DFT results

Task: estimate the HSE06 on r²SCAN geometries result for a Ga atom (bonded to 4 O; to 5 O without the defect; 3.77 Å from the defect) at an O vacancy holding one H (charge -1; as H on metal; the missing O was bonded to 1 In and 3 Zn; nearest metals In at 1.4 Å, Zn at 2.2 Å, Zn at 2.4 Å, Zn at 3.0 Å and In at 3.2 Å) in InGaZnO4 (amorphous) (remark: such values missed their lab check; a learned potential made the glass; metals trap two of the electrons, and in HSE06 such forms are almost never as stable as charge +1; includes a lasting rearrangement of the glass).
Answer: gallium-71 quadrupolar coupling C_Q 28.4 MHz